Simulation summary

Task: estimate the HSE06 result for Ca on Al's site next to Cl on O's site in alpha-Al2O3 in R-3c (charge +2, spin 1, about C1 symmetry, nucleus: Al with 6 O at 1.78 to 2.24 Å, 2.24 Å from the atom with the most spin) (remark: the isotropic part lacks core polarization).
Answer: principal ²⁷Al hyperfine value (smallest in size) -10.2 MHz, principal ²⁷Al hyperfine value (middle in size) -10.7 MHz and principal ²⁷Al hyperfine value (largest in size) -11.0 MHz

Q: What does PBEsol ΔSCF on HSE06 geometries give for an N atom (bonded to 3 Si at 1.75 to 1.77 Å; 5.9 Å from the defect's centre; 0.9 Å into the 4H-SiC from the interface) at interstitial H (charge -1; 3.5 Å into the amorphous SiO2 from the interface) in a stack of N-incorporated SiO2 on 4H-SiC(11-20) (remark: atoms' shifts narrowly missed their lab check; one small model of the interface)?
A: The core-level N 1s binding energy (from the valence band maximum of 4H-SiC, calibrated to one measured line) is 396.54 eV.

Q: What does G0W0@ωB97X-D3(BJ)//ωB97X-D3(BJ) give for gaseous SiHMeCl (name: chlorohydrido(methyl)silicon) (remark: not checked against measurements)?
A: The binding energy of occupied level 7 (counted from the highest, with levels of like energy grouped) is 14.9 eV, the binding energy of occupied level 8 (counted from the highest, with levels of like energy grouped) is 15.1 eV, the binding energy of occupied level 9 (counted from the highest, with levels of like energy grouped) is 16.8 eV, the binding energy of occupied level 10 (counted from the highest, with levels of like energy grouped) is 17.3 eV, the binding energy of occupied level 11 (counted from the highest, with levels of like energy grouped) is 23.1 eV and the binding energy of occupied level 12 (counted from the highest, with levels of like energy grouped) is 25.3 eV.

Task: estimate the r2SCAN result for Cr at the (11-22)[1-100] symmetric tilt grain boundary in hcp Ru (substituting on the most open Ru site, one solute atom per 0.95 nm²) (remark: this method missed its lab check).
Answer: segregation energy from a substitutional site in bulk Ru (negative if bound) -0.07 eV

Q: What does r2SCAN ΔSCF give for a Se vacancy paired with a Se vacancy in SeZn (charge +2, atom: Se with 4 Zn at 2.38 to 2.53 Å, 4.0 Å from the defect) (remark: such values missed their lab check, which had only other elements)?
A: The core-level Se 3d binding-energy shift (relative to the perfect crystal) is 0.91 eV, the initial-state part of the Se 3d shift (relative to the perfect crystal) is 0.92 eV and the final-state (screening) part of the Se 3d shift (relative to the perfect crystal) is -0.01 eV.

Task: estimate the HSE06-D3(BJ)//r2SCAN+rVV10 result for the ligand transfer F* + BFCl2 → Cl* + BF2Cl, which hands Cl to a top Li atom (originally bonded to 5 F) on LiF(100) (1.18 nm² cell) (remark: r2SCAN+rVV10 missed its lab check on barriers; a higher saddle may lie on the way; a lower path may exist; the saddle covers only a later part of the step).
Answer: activation barrier (from the adsorbed state) 0.56 eV and transition-state energy (relative to the separated reactants) -0.52 eV

Task: estimate the HSE06 result for substitutional Co in C in Fd-3m (charge -2, spin 3/2, about Td symmetry, nucleus: Co with 4 C at 1.78 Å, part of the defect and with the most spin).
Answer: net spin on the atom (in its Voronoi cell) 2.023 electrons, net s spin on the atom (in its PAW sphere) 0.009 electrons, net p spin on the atom (in its PAW sphere) 0.296 electrons and net d spin on the atom (in its PAW sphere) 1.705 electrons

Q: What does G0W0@ωB97X-D3(BJ)//ωB97X-D3(BJ) give for gaseous (CH2SiCl2)2 (name: 1,1,3,3-tetrachloro-1,3-disilacyclobutane)?
A: The binding energy of occupied level 13 (counted from the highest, with levels of like energy grouped) is 15.8 eV, the binding energy of occupied level 14 (counted from the highest, with levels of like energy grouped) is 17.3 eV and the binding energy of occupied level 15 (counted from the highest, with levels of like energy grouped) is 17.3 eV.

Q: What does ωB97M-V/SMD//B3LYP-D4 give for the INT3 species formed when water cleaves the Si-O bond of the SiO2 cluster model SiF3-OSi(OH)3 in aqueous solution (6 further explicit waters, in pure water, associative path; at this point: adduct)?
A: The Si-O Wiberg bond order (bond to the leaving group) is 0.38, the intrinsic atomic orbital charge on the central Si is 2.02 e and the intrinsic atomic orbital charge on the leaving O is -0.87 e.

Q: What does r2SCAN+rVV10 give for S-substituted polar orthorhombic Hf0.5Zr0.5O2 (Pca2_1) with S on 1.56% of the anion sites (stress-free, one quasi-random Hf16Zr16O63S cell, uniform polarization reversal with the polar and spacer layers swapping roles) (remark: not checked against measurements)?
A: The energy of the reversed state relative to the start, with the dopants left in place is 24.7 meV per formula unit and the spontaneous polarization (half the charge switched along c) is 53.2 μC/cm².

Q: What does r2SCAN give for an O atom (bonded to 3 In and 1 Zn; 2.52 Å from the defect) at interstitial H (charge -1; as H on metal; nearest metals In at 1.8 Å, In at 1.9 Å, In at 2.1 Å, Zn at 3.1 Å and In at 3.4 Å) in indium zinc oxide (amorphous, 5 In per 1 Zn) (remark: such values missed their lab check; a learned potential made the glass; the structure isn't a minimum in HSE06; usually not the lowest form at this charge)?
A: The quadrupole coupling C_Q of ¹⁷O is 1.68 MHz and the field-gradient asymmetry η is 0.34.

Task: estimate the optB86b-vdW result for a bilayer of H-MoSTe (S-Mo-Te from the bottom) in AbA AcA stacking (sites lettered from the bottom, anions in capitals) (remark: not checked against measurements; rough, as the gap is nearly or fully closed).
Answer: electrostatic potential step (vacuum above minus below) 2581.0 mV

Q: What does HSE06 on r2SCAN geometries give for an O atom (neighbours Zn at 1.91 Å (which has 4 O), Zn at 1.93 Å (4 O), In at 2.12 Å (4 O); 2.85 Å from the defect) at an O vacancy holding two H (charge 0; as two H on metals; the missing O was bonded to 2 In, 1 Ga and 1 Zn; nearest metals Zn at 2.1 Å, Ga at 2.1 Å, In at 2.2 Å, In at 2.3 Å and In at 3.4 Å) in amorphous indium gallium zinc oxide with an atomic ratio of In:Ga:Zn = 5:1:3 (remark: such values missed their lab check; a learned potential made the glass)?
A: The quadrupole coupling C_Q of ¹⁷O is 4.64 MHz and the field-gradient asymmetry η is 0.24.

Task: estimate the PBEsol on HSE06 geometries result for As-site Sn in AsGa (charge 0, spin 1/2, about C1 symmetry, nucleus: As with 4 Ga at 2.45 to 2.48 Å, 3.98 Å from the atom with the most spin) (remark: probably depends on the cell's size; sensitive to the k-mesh; rough, as it's sensitive to the k-mesh; the sign means little, as η is near 1).
Answer: quadrupole coupling eQVzz/h of ⁷⁵As -5.40 MHz

Task: estimate the rev-vdW-DF2 result for subsurface interstitial H under the Si-terminated C49-TiSi2(021) surface (axes a < c < b, the most weakly bound atom of an adsorbed layer of 9.8 H atoms/nm² (8 per cell), with the others left on the surface, most stable site up to 2.37 Å deep) (remark: the real surface would probably be partly covered by its own adatoms; metastable, as a structure with another adatom moved lies lower).
Answer: vibrational frequency of H in the fixed host (lowest of three modes) 761 cm⁻¹, vibrational frequency of H in the fixed host (middle of three modes) 995 cm⁻¹ and vibrational frequency of H in the fixed host (highest of three modes) 1378 cm⁻¹

Q: What does r2SCAN+rVV10 give for the tetragonal P42/nmc phase of HfO2 with Al (12.5% of cation sites) and Si (6.25% of cation sites), charge-balanced by vacancies on 3.12% of the O sublattice (stress-free, one quasi-random Hf26Al4Si2O62 cell) (remark: this method missed its lab check; the tetragonal cell is distorted, and is tetragonal only on average)?
A: The energy relative to the polar Pca21 phase is -88.6 meV per formula unit.

Q: What does HSE06-D3(BJ)//r2SCAN+rVV10 give for the etch step (*Ge)SiH2Cl + HF(g) → *GeH + SiH2ClF(g) (HF breaking the last Si-Ge back bond) on H/Ge(111) at a coverage of one H on every top-layer Ge atom (1.25 nm² cell) (remark: its k-points omit Γ, so the gap may be too wide)?
A: The lowest unoccupied level of the slab (after the step, with any gaseous product gone, relative to vacuum) is -3.05 eV.

Task: estimate the PW6B95-D3(BJ)//ωB97X-D3(BJ) result for the gas-phase ligand exchange RuHCl3 + BH3 → RuH2Cl2 + BH2Cl (remark: not checked against measurements; a ground state's spin is unsure; one step's saddle wasn't found in DFT).
Answer: transition-state enthalpy at 298 K (relative to the separated reactants, triplet path, step 2 of 2) -98.9 kJ/mol

Task: estimate the r2SCAN on HSE06 geometries result for Ga-site Mn paired with N-site As in GaN (charge +2, spin 1, about C3v symmetry, nucleus: Ga with 4 N at 1.91 to 2.01 Å, 2.91 Å from the atom with the most spin, mean of 3 alike) (remark: the isotropic part lacks core polarization; in a test radical the isotropic part was over 25% off the all-electron value).
Answer: isotropic ⁶⁹Ga hyperfine coupling a 32.1 MHz and axial ⁶⁹Ga hyperfine coupling b (A∥ = a + 2b) 2.60 MHz

Q: What does HSE06 on r2SCAN+rVV10 geometries give for Pca2₁ Hf0.5Zr0.5O2 with 12.5% Sc on cation sites, compensated by vacancies on 3.12% of O sites ((001) film at +2% biaxial strain, one quasi-random Hf14Zr14Sc4O62 cell, uniform polarization reversal with the polar and spacer layers swapping roles)?
A: The calculated band gap (at the transition state) is 5.0 eV.

Q: What does rev-vdW-DF2 give for a 3-atom Ag cluster on α-cristobalite SiO2(101) with 2.4 OSiMe3 and 2.4 OH per nm² (unreacted with the surface) (remark: the same calculation in r2SCAN+rVV10 missed its lab check; may include a change of the surface itself; an atom lies within the surface; the flat form isn't level)?
A: The energy of the heaped or upright form less the flat-lying form is -0.22 eV.

Q: What does r2SCAN give for Cu in Fm-3m (in tension along [211], other stresses relaxed) (remark: past the first instability in r2SCAN)?
A: The stiffness of the softest long-wavelength acoustic wave (at 10% tensile strain) is -5.7 GPa and the stiffness of the softest long-wavelength acoustic wave (at 15% tensile strain) is -17.0 GPa.

Q: What does r2SCAN+rVV10 give for the reaction OH* + MeOH → OMe* + H2O (surface group's replacement) on hydroxylated In2O3 (bixbyite) (111), 3.4 bridging OH/nm^2 (1.78 nm² cell)?
A: The zero-point correction to the activation barrier (from the adsorbed state) is -0.01 eV, the zero-point correction to the transition-state energy (relative to the separated reactants) is 0.06 eV, the zero-point correction to the adsorption energy before reaction is 0.07 eV and the zero-point correction to the reaction energy (from the separated reactants to the separated products) is -0.06 eV.

Q: What does binary-encounter-Bethe (BEB) theory on G0W0 levels//ωB97X-D3(BJ) give for gaseous AsH2Me (name: methylarsine) (remark: not checked against measurements)?
A: The electron energy at the peak of the ionization cross section is 62 eV.

Task: estimate the r2SCAN+rVV10 result for the etch step (*N)(*O)2Si(NH2) + HCl(g) → (*O)2SiCl(NH2) + *NH (HCl breaking the Si-N back bond) on a-Si2N2O slab carrying 1.7 NH2, 3.4 OH and 3.4 NH per nm² of surface (at the Si that starts bonded to O at 1.63, O at 1.64, N at 1.71 and N at 1.72 Å, whose 1.72 Å bond breaks, 1.18 nm² cell) (remark: not checked against measurements; its edge-sharing tetrahedra may be unusually reactive; one patch of a glass that a learned potential made; one site of one small amorphous model; the surface is metastable, as it has a lower form).
Answer: reaction energy (from the separated reactants to the product) 0.10 eV

Q: What does LDA give for perovskite BaTiO3 with 1 Sr for Ba and 1 Zr for Ti in 8 formula units (one quasi-random cell, stress-free) (remark: not checked against measurements)?
A: The energy relative to 0.875 perovskite BaTiO3 + 0.125 perovskite SrZrO3 is 7.9 meV per formula unit.

Q: What does harmonic transition-state theory on r2SCAN+rVV10//rev-vdW-DF2 give for the decomposition of *Rh(CH2CHCH2)(CO)2 to *Rh(CO)2 and *CH2CHCH2 on NH-modified Rh(111) (NH coverage 6.0 nm⁻²) (1.01 nm² cell) (remark: the same calculation in rev-vdW-DF2 missed its lab check on clean surfaces' barriers; the barrier may be too high, as the path starts above the reactants' lowest state; the layer rearranges into a higher form than its reference, and a lower one may exist; DFT didn't follow the whole path; the slab's lower magnetic state isn't used; may be too fast, as any rise to the separated fragments isn't counted)?
A: The log10 of the reaction probability per collision from the gas (300 °C, if the layer doesn't block it) is 0.0.

Q: What does optB88-vdW//rev-vdW-DF2 give for SiH4* on NbSi2(10-12) (Si-terminated) with 6.5 Br per nm² pre-adsorbed (1.53 nm² cell) (remark: the same calculation in rev-vdW-DF2 missed its lab check on clean surfaces; the surface itself rearranges)?
A: The adsorption energy (negative if bound) is -0.28 eV.

Q: What does r2SCAN give for interstitial C in 3C-SiC in F-43m (3C polytype, charge +1, D2 but nearly D2d symmetry, atom: the defect's C, with 1 C and 2 Si as neighbours)?
A: The on-site force constant (stiffest axis, with all other atoms held) is 60.0 eV/Å², the on-site force constant (middle axis, with all other atoms held) is 29.4 eV/Å² and the on-site force constant (softest axis, with all other atoms held) is 6.92 eV/Å².

Task: estimate the transition-state theory on PBEsol with r2SCAN+rVV10's prefactor result for isolated Mn(ads) at step B (triangular microfacet) of Ag(111) (remark: the same calculation in r2SCAN+rVV10 missed its lab check on barriers; the prefactor is assumed, and may be tenfold off; only a scale, as the barrier is under 3 kT).
Answer: rate per path of descending the step by exchange (100 °C) 8.8e+10 s⁻¹, rate per path of descending the step by exchange (250 °C) 2e+11 s⁻¹ and rate per path of descending the step by exchange (400 °C) 3.3e+11 s⁻¹

Task: estimate the HSE06 result for interstitial Li paired with substitutional Pt in Si (charge -1, spin 1, about Cs symmetry, nucleus: Si with 1 Pt at 2.33 Å, 3 Si at 2.34 to 2.35 Å and 1 Li at 2.63 Å, 2.33 Å from the atom with the most spin) (remark: the ground state is unsure; sensitive to the k-mesh).
Answer: net spin on the atom (in its Voronoi cell) 0.124 electrons, net s spin on the atom (in its PAW sphere) 0.002 electrons, net p spin on the atom (in its PAW sphere) 0.030 electrons and net d spin on the atom (in its PAW sphere) 0.008 electrons

Task: estimate the HSE06 result for a Si atom (bonded to 3 O at 1.60 to 1.63 Å and 1 N at 1.74 Å; bonded to the added N; 3.3 Å into the amorphous SiO2 from the interface) at an O vacancy with added N (charge +1; 1.6 Å into the amorphous SiO2 from the interface) in a stack of amorphous SiO2 on an amorphous InGaZnO4 substrate (structural model 2) (remark: one small model of the interface).
Answer: intrinsic-atomic-orbital (IAO) charge of Si (ground state) 1.76 e